Compound	Functional	Remark	BDE_298 [kJ mol⁻¹]	Entropy of reaction at 298 K and 1 bar [J/(mol K)]
gas-phase reaction GaBr → Ga + Br	PBE0-D3(BJ)	not checked against measurements	401.9	92